Simulation summary

Formula  Space group  System  Method  Remark  Result
LaAgMo2O8 (silver lanthanum molybdate)  I-4  -  HSE06  -  calculated direct band gap 4.067 eV
CMgMnNi2  P4/mmm  -  PBEsol  not the ground state  crystal density 6.354 g/cm³; average nearest-neighbor distance 2.047 Å; lattice parameter along the a axis 3.815 Å; lattice constant c 3.746 Å; average nearest-neighbor distance at the 2-coordinate Mn site 1.873 Å
FeCo2Pt  P4/mmm  -  r2SCAN  -  E_form -0.18 eV per atom
CdSnPAs  I212121  +2% biaxial strain in the (100) plane, other dimensions held  N12  without LO-TO splitting  highest optical phonon frequency at Γ 310 cm-1
B5BiP3Sb  R3m  -  LDA  doubtful: it includes the strain energy of another functional's geometry  E_form 0.16 eV per atom
C3Sn5  R3m  -  PBEsol  -  V/N 20.0 Å3/atom
InAl6N7  R3m  +0.5% uniaxial strain along [0001]  HSE06  -  calculated VBM–CBM gap 2.47 eV
AlCu2InS4  I-42m  -1.5% strain applied along the [001] axis  HSE06  -  V/N 19.9 Å3/atom